Calculated properties

- tetragonal AuIn2BiSe2 (space group I-4m2, tetragonal): r²SCAN+SOC atomic volume 31 Å^3/atom